Compound & Space group & Case & Method & Remark & Change in defect formation energy at -2% biaxial strain in the (001) plane for charge state +1, with the Fermi level at the VBM [meV] \\
\hline
InGaZnO4 & P2/m & N on O's site next to a vacancy of In, with its cations ordered, in its lowest form at each charge & HSE06 & the supercell may bias an open shell's anisotropy; it may have changed its form; a charge isn't stable at this strain; not checked against measurements & -418 \\